DFT results

Formula & Symmetry & System & Method & Remark & Result \\
\hline
tetragonal MgPd9Cu2 & P4/mmm & neutral palladium-site vacancy (V_Pd) (site 4 of 4), 48-atom cell & r2SCAN & - & density of electronic states g(E) within roughly 0.4 eV on either side of the Fermi level 0.848 states/eV per atom \\
Pt10LiPdAg4 & Cmmm & - & PET-OMat-S (machine-learned potential) & - & volume per atom 16 A^3/atom \\
orthorhombic AgCoF4 & Cmmm & - & HSE06 & not the ground state & length of lattice vector a 7.429 Å; unit-cell edge length b 7.509 Å; cell length c 3.102 Å; density ρ 4.659 g/cm^3; ⟨dNN⟩ 1.982 Å; shortest interatomic contact 1.813 Å \\
Lu2Zr2O7 & C2/m & (110) surface, 10.9 Å film & r²SCAN+rVV10 & - & calculated Eg 3.9 eV \\
orthorhombic La2YNi & Pnma & neutral nickel-site vacancy (V_Ni), 32-atom cell & HSE06 & - & calculated HOMO-LUMO gap 0.000 eV \\
CuAgBiO3 & Pc & - & HSE06 & - & calculated Eg 0.4 eV \\
tetragonal zinc dibromide & I-42d & (110) facet, 6.1 Å film & r2SCAN & - & ⟨dNN⟩ 2.325 Å; vertical distance between the film's topmost and bottommost nuclei 4.541 Å; shortest interatomic contact 2.247 Å \\
monoclinic W3Al8 & C2/m & - & HSE06 & doubtful: it includes the strain energy of another functional's geometry & ΔEf -0.2 eV per atom \\
Ti6CN2O3 & P-1 & neutral C-on-N antisite, 36-atom cell & HSE06 & - & density of electronic states g(E) within roughly 0.4 eV on either side of the Fermi level 0.322 states/eV per atom \\
rhombohedral LaCuO3 & - & arsenic-for-copper substitution (As_Cu), 25% As & HSE03 & - & density of electronic states g(E) within roughly 0.4 eV on either side of the Fermi level 0.200 states/eV per atom \\
tetragonal Ba2Ag2SeTeF2 & P4mm & - & r2SCAN & - & calculated largest gap near EF 1.799 eV; calculated HOMO-LUMO gap 1.799 eV \\
monoclinic CsAlTe3 & P2_1/c & rubidium-for-cesium substitution (Rb_Cs), 1 in 8 & HSE06 & - & calculated largest gap near EF 2.220 eV; calculated HOMO-LUMO gap 2.220 eV \\
Ir8Rh4Co4Al15Ga & R3m & - & HSE06 & - & density of electronic states g(E) within roughly 0.4 eV on either side of the Fermi level 0.264 states/eV per atom \\
Ga4AlAs5 & I-4m2 & neutral Ga-on-Al antisite, 50-atom cell, from the pure elements & HSE06 & doubtful: it includes the strain energy of another functional's geometry & formation energy E_f 0.3 eV \\
tetragonal In2PAs & P4/mmm & antimony-for-arsenic substitution (Sb_As), 1 in 8 & HSE06 & - & density of electronic states g(E) within roughly 0.4 eV on either side of the Fermi level 0.425 states/eV per atom \\
orthorhombic Pd2B & Pnnm & (110) facet, 3.5 Å film & r2SCAN & - & surface energy γ 1.4 J/m² \\